Simulation summary

Ni (Fm-3m), at 12 GPa by DFT-LDA → net magnetic moment 0.6 μB per atom [observed: Ni (fcc, Fm-3m) at ambient pressure: saturation moment per atom 0.604 μB (0 K)]